DFT results

Crystal  Symmetry  System  Theory  Result
Sr₄GaSi₃  Pmm2, no. 25  Al at the Ga position, site fraction 1/4  r²SCAN  ΔE_sub 0.49 eV
Zr₄S₇Se  Cm, no. 8  -  rVV10  min. optical phonon freq. at Γ (imag. as negative) 61.28 1/cm